formula	symmetry	theory	remark	energy of mixing from SbPTe3 and BiPTe3 in the C2/m structure [meV/atom]
monoclinic BiP2SbTe6	Cm, monoclinic	HSE06+D3(BJ)	doubtful: it includes the strain energy of another functional's geometry	0.869